| crystal | symmetry | system | theory | result |
|---|---|---|---|---|
| Fe5Co4Ni | P4/mmm, no. 123 | - | EAM (force field) | Hill-averaged shear modulus G_H 62.73 GPa; polycrystalline Young's modulus (Hill) 168.0 GPa; second-order elastic constant C11 203.1 GPa; second-order elastic constant C12 160.1 GPa; second-order elastic constant C13 160.1 GPa; second-order elastic constant C33 203.0 GPa |
| YZrSbO6 | P312, no. 149 | - | PBEsol | Hill-averaged shear modulus G_H 68.75 GPa; polycrystalline Young's modulus (Hill) 178.9 GPa; second-order elastic constant C11 282.5 GPa; second-order elastic constant C12 136.8 GPa; second-order elastic constant C13 104.5 GPa |
| La2Au6Al | P-3m1, no. 164 | - | PET-MAD-S 1.6 (machine-learned potential) | Hill-averaged shear modulus G_H 16.85 GPa; polycrystalline Young's modulus (Hill) 47.67 GPa; second-order elastic constant C11 111.4 GPa; second-order elastic constant C12 74.28 GPa; second-order elastic constant C13 86.56 GPa; second-order elastic constant C33 132.2 GPa |
| YAlSi2 | P-3m1, no. 164 | - | PET-OMat-S (machine-learned potential) | Hill-averaged shear modulus G_H 38.60 GPa; polycrystalline Young's modulus (Hill) 99.69 GPa; second-order elastic constant C11 130.6 GPa; second-order elastic constant C12 67.40 GPa; second-order elastic constant C13 49.83 GPa; second-order elastic constant C33 123.7 GPa |
| Cs3NbO8 | I-42m | on the lattice of Rb3NbO8 | r²SCAN | Hill-averaged shear modulus G_H 16.82 GPa; polycrystalline Young's modulus (Hill) 46.31 GPa; second-order elastic constant C11 116.1 GPa; second-order elastic constant C12 68.42 GPa; second-order elastic constant C13 35.82 GPa |
| Ti2TaAlIr4Ru8 | Fmm2 | - | MACE-MPA-0 (machine-learned potential) | Hill-averaged shear modulus G_H 111.0 GPa; polycrystalline Young's modulus (Hill) 292.9 GPa; Poisson's ratio (Voigt–Reuss–Hill average) 0.320; polycrystalline P-wave velocity 5.590 km/s; shear sound speed (polycrystalline) 2.879 km/s; θ_D from the mean sound velocity 392.9 K |
| NaHSe | Cc, no. 9 | - | PET-OMAD-S (machine-learned potential) | Hill-averaged shear modulus G_H 4.04 GPa; polycrystalline Young's modulus (Hill) 10.95 GPa; Poisson's ratio (Voigt–Reuss–Hill average) 0.355; polycrystalline P-wave velocity 2.757 km/s; shear sound speed (polycrystalline) 1.307 km/s; θ_D from the mean sound velocity 151.6 K |
| CoPd2Ni3GeSi5 | Pmm2, no. 25 | - | MACE-MPA-0 (machine-learned potential) | Hill-averaged shear modulus G_H 49.06 GPa; polycrystalline Young's modulus (Hill) 132.9 GPa; Poisson's ratio (Voigt–Reuss–Hill average) 0.354 |
| ScPtAuAl | F-43m, no. 216 | - | MACE-MPA-0 (machine-learned potential) | Hill-averaged shear modulus G_H 13.35 GPa; polycrystalline Young's modulus (Hill) 38.74 GPa; second-order elastic constant C11 140.0 GPa; second-order elastic constant C12 126.9 GPa; second-order elastic constant C44 21.47 GPa; Poisson's ratio (Voigt–Reuss–Hill average) 0.451 |
| LiCuGa2Se2S2 | C2, no. 5 | - | PET-OMAD-S+D3(BJ) (machine-learned potential) | Hill-averaged shear modulus G_H 24.73 GPa; polycrystalline Young's modulus (Hill) 65.53 GPa; Poisson's ratio (Voigt–Reuss–Hill average) 0.325; polycrystalline P-wave velocity 4.568 km/s; shear sound speed (polycrystalline) 2.326 km/s; θ_D from the mean sound velocity 287.7 K |
| W3FeCo4 | I4/mmm, no. 139 | constrained to the Cr3FeCo4 lattice | MACE-MPA-0 (machine-learned potential) | Hill-averaged shear modulus G_H 191.1 GPa; polycrystalline Young's modulus (Hill) 513.6 GPa; Poisson's ratio (Voigt–Reuss–Hill average) 0.344 |
| AlB4P3As2 | R3m | - | PET-MAD-S 1.6 (machine-learned potential) | Hill-averaged shear modulus G_H 100.8 GPa; polycrystalline Young's modulus (Hill) 237.1 GPa; second-order elastic constant C11 256.4 GPa; second-order elastic constant C12 39.97 GPa; second-order elastic constant C13 48.07 GPa; second-order elastic constant C33 319.6 GPa |